First-principles data

Within r²SCAN, Ag2 As1 Mn2 S6 in C2/c (remark: doubtful: the cells may differ in a second way, such as a distortion that only some of them made, so their differences needn't come from the stated change) is found to have a net magnetization of 0.64 μB/atom. Co7 Sn3 in C2/m was studied in PBEsol, where its net magnetization equals 0.57 μB/atom. Fe3 Ni2 in P-3m1 was studied in mBEEF, where its net magnetization equals 2.08 μB/atom. As measured, Fe0.6Ni0.4 (alloy, Fm-3m) has a saturation moment per atom of 1.82 μB. Within r²SCAN, Ca1 O10 V4 in Pmm2 (AFM stacking of FM (100) layers) is found to have a net magnetization of 0.08 μB/atom. NiRh7Pd2 in C2 (+1.6% biaxial strain in the (001) plane) was studied in HSE06, where its net magnetization equals 1.15 μB/atom. manganese disulfide in P6_3mc (FM configuration) was studied in r2SCAN+rVV10, where its net magnetization equals 1.00 μB/atom. Within r²SCAN, Eu in P63/mmc is found to have a net magnetization of 8.05 μB/atom. C6H23N3NiO7Se in P-1 (constrained to the C6H23N3NiO7S lattice) was studied in HSE06, where its net magnetization equals 0.05 μB/atom. Within r2SCAN+D3(BJ), HfZrVSe6 in R3 (on the lattice of HfZrTaSe6) is found to have a net magnetization of 0.12 μB/atom. Within AM05, Au6 Pd2 Ru1 in Immm (remark: doubtful) is found to have a net magnetization of 0.24 μB/atom. Hf2 Ir1 Mn3 Ti2 in Pmmm (-0.8% equibiaxial strain in (100)) was studied in r²SCAN (remark: doubtful), where its net magnetization equals 0.17 μB/atom. Ba1 Ca1 Ga1 O6 Ru1 in F-43m was studied in MVS (remark: not the ground state), where its net magnetization equals 0.30 μB/atom.